- the reaction Co(EtCp)* → Co(cyclo[C(CHCH3)CHCHCHCH])* + H* on Al/Co-terminated CoAl(110): rev-vdW-DF2 (remark: this method puts whole depositions too far uphill; the program warned about an electronic state) reaction energy relative to isolated adsorbed species, without coadsorbate interactions -0.25 eV